Simulation summary

interstitial H near the interface of amorphous SiO2 on amorphous InGaZnO4 (model 2), 1.5 Å into the amorphous SiO2 from interface 1, bonded to 1 O at charge +1, bonded to 1 O at charge -1 by DFT (r2SCAN) (remark: one site in one model; one charge is only metastable; the H stays a proton, with its electrons on the stack's own atoms; its depth differs with its charge; the same calculation in HSE06 missed its lab check) → Fermi level above the amorphous InGaZnO4 VBM at which charge states +1 and 0 have equal formation energy 3.16 eV
multilayer WS2 with 4 layers in AbA/BcB/CaC/BcB registry, sites lettered from the bottom, anions in capitals by HSE06-D3(BJ) on r2SCAN+rVV10 geometries (remark: not checked against measurements) → ΔV (top vacuum − bottom vacuum) -49.3 mV, 2D sheet polarization normal to the plane (positive toward the top) -0.437 pC/m
monoclinic zirconia in P21/c, Be substitutional on Zr (BeZr) by r2SCAN with HSE06 band edges (remark: the host's gap may be too narrow; the carriers probably lie mostly on the host's atoms) → (+2/+1) level relative to the valence band maximum 0.81 eV, (+2/+1) level's depth below the conduction band minimum 4.39 eV
reaction Al(acac)I* → Al(acac)* + I* on Al-terminated θ-CuAl2(001), acac: acetylacetonate by r2SCAN+rVV10//rev-vdW-DF2 (remark: this method puts whole depositions too far uphill; the surface itself rearranges) → Δ_rE for separately adsorbed species 0.63 eV
ordinary near-interface As–As bond in Al2O3/In0.5Ga0.5As(001) (As-terminated substrate), 1.2 Å into the In0.5Ga0.5As from interface 2, the lower As-terminated (001) face of In0.5Ga0.5As against Al2O3, total charge +1, reaction: among the atoms of As-H-As, a step that breaks As-As and As-H and forms As-As and O-H by hybrid DFT (HSE06) (remark: one path at one site in one model; a more direct path may be much lower; more than one step, with one saddle converged; not checked against measurements) → forward reaction barrier 1.84 eV, reverse reaction barrier 0.75 eV
the gas-phase protolysis InCp + HCOOH → In(HCOO) + CpH by r2SCAN-D4//ωB97X-D3(BJ) (remark: the same calculation in ωB97M-V missed its lab check on activation energies) → 298 K activation enthalpy for the singlet channel measured from the separated-reactant asymptote 28.0 kJ/mol
Zn/Ti co-substituted wurtzite GaN with cation-site fractions of 4.17% Zn and 4.17% Ti, stress-free, one quasi-random Ga44Zn2Ti2N48 cell, single domain by r2SCAN+rVV10 (remark: not checked against measurements) → elastic modulus C11 351 GPa, elastic modulus C12 138 GPa, elastic modulus C13 103 GPa, elastic modulus C33 383 GPa, elastic modulus C44 92 GPa
InGaZnO4 in the amorphous phase, In atom (bonded to 6 O at 2.10 to 2.27 Å), defect-free, quenched sample 6 by DFT (r2SCAN) (remark: such values missed their lab check, which had only other elements; a learned potential made the glass) → QCC C_Q for In-115 -159 MHz, EFG asymmetry parameter η 0.36
loss of the CH3CH(CH3)NC(CH3)NC(CH3)CH3 ligand from Cu(CH3CH(CH3)NC(CH3)NC(CH3)CH3)* to the Cu(111) surface, leaving Cu* by harmonic transition-state theory on RPBE//rev-vdW-DF2 → base-10 logarithm of the forward reaction rate constant in s⁻¹ at 200 °C -13.5, base-10 logarithm of the forward reaction rate constant in s⁻¹ at 300 °C -9.4, base-10 logarithm of the forward reaction rate constant in s⁻¹ at 400 °C -6.4, log10(k_rev/s⁻¹) at 300 °C, per site at unit coverages 8.5
Co(0001) with 4.8 Br per nm² on its terrace, etch step *CoBr + *Br → CoBr2(g) (the Co is an adatom, and takes Br from the terrace), 0.84 nm² cell by r2SCAN+rVV10 (remark: not checked against measurements; the open-shell product is less sure) → largest cumulative energy rise from any state to a later one on the reaction and desorption pathway 3.01 eV
non-crystalline Al2O3 with 7.2 surface OH groups per square nanometer, reaction O-H* + MoCl5 → O-MoCl4* + HCl at a full inhibitor layer of trichloro(propyl)silane (bound by Si(nPr)Cl3 + H* → SiC3H7Cl2* + HCl; 2.7 per nm²), 1.11 nm² cell by rev-vdW-DF2//r2SCAN+rVV10 (remark: not checked against measurements; one patch of a glass that a learned potential made; the slab has a lower form) → E_TS − E(separated reactants) 0.72 eV, barrier height measured from the adsorbed state 1.44 eV, shift of the transition-state energy by the inhibitor, inhibited less uninhibited surface, each at its best site 1.74 eV, ΔE_rxn (separated reactants → adsorbed products) 0.16 eV, overall reaction energy, separated reactants to separated products -0.12 eV
zb-AlN supercell with Be substituted at 12.5% of the cation positions and 4.17% of the N positions emptied to compensate, stress-free, one quasi-random Al42Be6N46 cell by r2SCAN+rVV10 → mean net Bader charge of Al 2.48 e, mean net Bader charge of Be 1.72 e, mean net Bader charge of N -2.49 e
cubic Mo (molybdenum) in Im-3m, (310) surface plane, unreconstructed, vicinal to (110) by r2SCAN+rVV10 on rescaled PBEsol geometries (remark: not checked against measurements) → vacuum work function 3.96 eV; vs lab value: work function = 4.13 eV ((310) face, relative to emitter average, field emission)
pair of neutral Y and Mo atoms in vacuum, lowest electronic state found, relative to the separate atoms by scalar-relativistic LDA (remark: not checked against measurements) → interaction energy ΔE_int at 0.3 Å 9959.7 eV, interaction energy ΔE_int at 0.35 Å 6701.1 eV, interaction energy ΔE_int at 0.4 Å 4759.0 eV, interaction energy ΔE_int at 0.45 Å 3378.1 eV, interaction energy ΔE_int at 0.5 Å 2411.9 eV, interaction energy ΔE_int at 0.6 Å 1332.8 eV
amorphous Ga-Zn oxide (Ga:Zn = 1:5), Ga atom (neighbours O at 1.81, 1.84 and 1.91 Å; H at 1.59 Å; nearest metal Zn at 2.87 Å; 1.59 Å from the defect) at an O vacancy holding two H (charge 0; as two H on metals; the missing O was bonded to 2 Ga and 1 Zn; nearest metals Ga at 1.7 Å, Zn at 1.9 Å, Ga at 2.9 Å, Zn at 3.4 Å and Zn at 3.6 Å) by HSE06 ΔSCF on r2SCAN geometries (remark: not checked against measurements; a learned potential made the glass; includes a lasting rearrangement of the glass) → Ga 2p core-level shift (CLS) from the mean Ga binding energy in the pristine film 0.13 eV
the gas-phase dissociative electron attachment e⁻ + CHCl=CHCl → CHClCH⁻ (as loosely held pieces) + Cl, parent molecule: (Z)-1,2-dichloroethylene by CCSD(T)//ωB97X-D3(BJ) (remark: not checked against measurements) → thermochemical onset at 0 K 0.72 eV